{"compound": "ximengite (BiPO4)", "method": "DFT (r2SCAN)", "n (E ⊥ c)": 1.815, "refractive index n_c (E ∥ c)": 1.905}
{"compound": "Lu3Y13O24", "space_group": "P1", "method": "DFT (r2SCAN)", "n for E ∥ (θ = 66° from z, φ = 62° from x)": 1.942, "n for E ∥ (θ = 38° from z, φ = −63° from x)": 1.943, "n for E ∥ (θ = 63° from z, φ = 165° from x)": 1.944}
{"compound": "NH4In(HPO3)2", "space_group": "P63mc", "method": "DFT (r2SCAN)", "n (E ⊥ c)": 1.626, "refractive index n_c (E ∥ c)": 1.558}
{"compound": "Ga2TeS2", "space_group": "I4_1md", "method": "r²SCAN and r²SCAN+rVV10", "n (E ⊥ c)": 2.477, "refractive index n_c (E ∥ c)": 2.402}
{"compound": "BiTaO4 (bismuth tantalum oxide)", "space_group": "Pnc2", "method": "DFT (r2SCAN)", "refractive index for light polarized along the a axis": 2.464, "refractive index for light polarized along the b axis": 2.350, "refractive index n_c (E ∥ c)": 2.202}
{"compound": "Sr2MgBiP (strontium magnesium bismuth phosphide)", "space_group": "Cmc2_1", "method": "DFT (r2SCAN)", "refractive index for light polarized along the a axis": 2.972, "refractive index for light polarized along the b axis": 2.924, "refractive index n_c (E ∥ c)": 2.856}
{"compound": "BiAlO3", "space_group": "P4mm", "method": "DFT (r2SCAN)", "n (E ⊥ c)": 2.386, "refractive index n_c (E ∥ c)": 2.074}
{"compound": "CaAl2SiN4", "space_group": "Pmn2_1", "method": "DFT (r2SCAN)", "refractive index for light polarized along the a axis": 2.117, "refractive index for light polarized along the b axis": 2.104, "refractive index n_c (E ∥ c)": 2.091}